First-principles data

Formula, Space group, System, Functional, Result
AuCu3Sn4, P2/m, -, PW91, E_form 0.0 eV per atom
Fe3CoB4, Imm2, +0.5% [100] uniaxial strain, MACE-MPA-0 (machine-learned potential), mean atomic volume 8 Å³/atom